crystal, symmetry, system, functional, average nearest-neighbor distance [angstrom], mean bond length between the Nb site and its 8 nearest neighbours [angstrom]
orthorhombic WNb, No. 65, constrained to the VW lattice, PBE, 2.653, 2.682